Computed values

DFT (r2SCAN) gives the (101) SrPtSn surface in Pnma a γ$_{surf}$ of 0.6 J m-2.